First-principles data

CaAl2Br8 (C2/m) was studied in r2SCAN+rVV10, where its theoretical density equals 3.36 g cm⁻³, its signed distance to the hull of all other phases (positive above) equals -6 meV per atom and its energy of cohesion equals 3.49 eV per atom.
Cr on Al's site in Al2Mo3O12 (Pbcn) was studied in the study of a defect (r2SCAN, against HSE06's band edges), where its formation energy of the defect with the Fermi level at mid-gap, under growth conditions that favour it equals 0.06 eV.
Within DFT-HSE06, Bi2SbTe3 (P-3m1) is found to have a computed VBM–CBM gap of 0.00 eV.
Ag3InCl8 (C2/m) was studied in r2SCAN+rVV10, where its Wulff shape elongation equals 1.17, its Wulff shape flatness equals 2.11, its percentage area of the main crystallographic form in the equilibrium habit equals 46 %, its area-averaged γ of the equilibrium crystal shape (ECS) equals 0.20 J/m2, its energy of formation for a particle 5 nanometres in size equals -0.830 eV per atom and its sphericity (Wulff construction) equals 0.82.
Interstitial Se (Se_i) in α-Y2Si2O7 was studied in r2SCAN, against HSE06's band edges, where its donor ionization energy equals 3.71 eV, its acceptor charge transition level referenced to the VBM equals 3.99 eV and its depth of the deepest CTL from the closest band edge equals 2.83 eV.
AgGaTe2 (I-42d) was studied in a search for surface states (r2SCAN+rVV10) (remark: may differ on a face or cut of like energy), where its computed band gap of the surface at the semilocal level equals 0.78 eV.
MgGa2SiN4 (Pmn21) was studied in the study of doping limits (r2SCAN, against HSE06's band edges), where its p-type doping limit relative to the valence band maximum equals 1.66 eV and its n-type doping limit below the CBM equals 0.66 eV.
Within DFT-r2SCAN, Ta2CoSi2 (C2/m) is found to have a theoretical density of 11.37 g cm⁻³, a signed distance to the hull of all other phases (positive above) of 37 meV per atom, an energy of cohesion of 6.59 eV per atom and an electronic density of states at the Fermi level N(EF) of 0.28 per eV per atom.
Within DFT-HSE06, LiTaO2 (P63/mmc) is found to have a computed VBM–CBM gap of 2.72 eV.
Ag5Al4 (Cmcm) was studied in DFT-r2SCAN, where its net magnetization equals 0.00 μ_B/atom.
Within G0W0 from r2SCAN (with r2SCAN's spin-orbit coupling added), anorpiment (As2S3) (P-1) is found to have a computed minimum direct band gap (G0W0+SOC) of 3.22 eV and a computed Eg,dir − Eg (G0W0+SOC) of 0.24 eV.
Within DFT-r2SCAN, Nb18VGa11 (C2) is found to have a theoretical density of 8.20 g cm⁻³, a signed distance to the hull of all other phases (positive above) of 48 meV per atom, an energy of cohesion of 5.42 eV per atom and an electronic density of states at the Fermi level N(EF) of 0.42 per eV per atom.
Interstitial S (S_i) in TaW3 (Immm) was studied in DFT-r2SCAN, where its S–host binding energy for a single guest atom equals -3.84 eV, its relaxation volume of one S interstitial equals 20.3 Å³ and its net cell magnetic moment change ΔM for one added S atom equals 0.00 μB.
Within r2SCAN+rVV10, NbAs (1 0 5) (I4_1md) is found to have a surface energy γ of 2.27 J/m2.
Within DFT-r2SCAN, HoFeSi3 (I4mm) is found to have a shear modulus of elasticity of 73 GPa and an elastic modulus of 184 GPa.
SmGeO (R-3m) was studied in the study of doping limits (r2SCAN, against HSE06's band edges), where its p-type doping limit relative to the valence band maximum equals -1.69 eV and its n-type doping limit below the CBM equals 0.13 eV.
The (100) surface of Nd2MgNi2 (P4/mbm) (no spin) was studied in DFT-r2SCAN, where its electron work function equals 3.28 eV.
Na6ZnO4 (P6_3mc) was studied in DFT-r2SCAN, where its shear modulus of elasticity equals 30 GPa and its elastic modulus equals 79 GPa.
Within DFT-HSE06, TlZnPO4 (P2_1) is found to have a ΔHf of -1.92 eV per atom.
Interstitial Li in Pt7Au (Fm-3m) was studied in DFT-r2SCAN (remark: sensitive to the k-mesh), where its Li–host binding energy for a single guest atom equals -1.37 eV and its single-Li insertion potential equals -1.37 V.
Zr4CuGe (1 1 0) (P4/mcc) was studied in DFT-r2SCAN, where its surface energy γ equals 1.98 J/m2.
NdTaO4 (C2/c) was studied in r2SCAN (on a learned potential's structures, which DFT didn't relax again where its forces were small, with any size correction from that potential's own relaxations) (remark: here with no correction for the supercell's size), where its 3D O vacancy migration barrier equals 0.94 eV.
ThAsS (P4/nmm) was studied in DFT-r2SCAN, where its B0 equals 104 GPa.
Na2SrMnV2O8 (P21/c) was studied in r2SCAN+U, where its shear modulus of elasticity equals 37 GPa and its elastic modulus equals 95 GPa.